DFT results

We ran DFT (r2SCAN) on interstitial F in alpha-quartz SiO2 (P3221) (remark: F_i(+1) can rearrange into a lower defect; F_i can rearrange into a lower defect) and found that its (+/0) level relative to the valence band maximum is -0.11 eV.
We ran r²SCAN+rVV10 with HSE06 band edges on Zn vacancy in ZnTe (P63mc) (site 2b at 1/3 2/3 0.12, in the growth that favours it most) (remark: further charges may be stable) and found that its defect formation enthalpy with the Fermi energy at midgap is 0.17 eV.
We ran hybrid DFT (HSE06) on Cl_O in antimony(III) sulfate (P2_1/c) (4e site (0.09, 0.55, 0.24)) and found that its (+/−) level relative to the valence band maximum is 2.77 eV and its (+/−) level's depth below the conduction band minimum is 2.81 eV.
When O_Se in Mg2OSe (Pmmn) is calculated with hybrid DFT (HSE06) (remark: further charges may be stable), the (0/2−) level relative to the valence band maximum is 3.50 eV and the (0/2−) level's depth below the conduction band minimum is 0.07 eV.
We ran PBE0 on the (Ca_Hf + Si_Hf) complex in baddeleyite-type hafnia and found that its complex binding energy (Ca_Hf′′ + Si_Hf× ⇌ (Ca_Hf–Si_Hf)′′, positive = bound) is 0.72 eV.
We ran DFT (r2SCAN) on a random alloy of Zn(AlxGa1−x)2O4 (x = 0.375) (Fd-3m) and found that its enthalpy of formation is -2.3 eV/atom.
When a dilute Cr solute in A7 antimony is calculated with r²SCAN+rVV10 (remark: it replaces Sb), the solution enthalpy referenced to the pure solute element is 0.98 eV, the ΔH_soln (at solute saturation) is 1.27 eV, the volume difference relative to the pure host is -18.7 Å³ per solute atom and the magnetic moment m of the solute is 3.7 μ_B.
When the (10-11) surface of Nb3VSe6 (P6_322) (Se termination above Nb, Se, Se, Nb, Se, Se, Nb, Se and V and, on the other side, Se termination above Nb, Se, Se, Nb, Se and V) is calculated with DFT (r2SCAN), the surface energy averaged over both terminations is 1.26 J m⁻² and the isotropic part of the mean tensile surface stress is 0.5 N/m.
When CoMnTe (Cmcm) is calculated with r²SCAN+rVV10, the density of states at the Fermi level with spin-orbit coupling is 0.61 per eV per atom.
We ran DFT (r2SCAN) on the (101) surface of CuMg2V2O8 (P2_1/c) (O (out of CuO2) termination above MgO, half a layer of O, V, O, CuO (out of CuO2), O, V, MgO and 2 O) and found that its O surface-atom displacement along the outward normal, referenced to the slab center is -0.15 Å.
We ran DFT (r2SCAN) on the N–vacancy pair moving on the S sublattice in bulk 2H-tungsten disulphide (P6_3/mmc) (q = -1) and found that its Em in the (0 0 1) plane is 3.24 eV and its highest transition-state energy among solute hops is 3.24 eV.
We ran r²SCAN with HSE06 band edges on Ba_K in K2Cd(SeO3)2 (R-3m) (at the chemical potential limit most favorable to the defect) (remark: further charges may be stable) and found that its defect formation enthalpy with the Fermi energy at midgap is 0.83 eV.
When H vacancy in NH4Y(C2O4)(SO4)·H2O (P21/c) (site 4e at 0.03 0.59 0.26) is calculated with r²SCAN+rVV10 with HSE06 band edges, the number of singly occupied orbitals in the +1 charge state is 0.00, the number of singly occupied orbitals in the 0 charge state is 1 and the number of singly occupied orbitals in the -1 charge state is 0.00.
We ran r²SCAN+rVV10 on the (100) surface of Ba2La2Se5 (Cmce) (Ba termination above 2 Se, from the bulk band edges) and found that its VBM depth below vacuum is 2.9 eV.
We ran hybrid DFT (HSE06) on the (Sn_Si + Si_i) complex in diamond cubic silicon (remark: shallow levels aren't counted) and found that its maximum stable charge is 2 e and its lowest stable net charge is -1 e.
We ran r²SCAN with HSE06 band edges on N_Cd in cadmium germanium nitride (I-42d) and found that its number of singly occupied orbitals in the +3 charge state is 0.00, its number of singly occupied orbitals in the +2 charge state is 1, its number of singly occupied orbitals in the +1 charge state is 0.00 and its number of singly occupied orbitals in the 0 charge state is 1.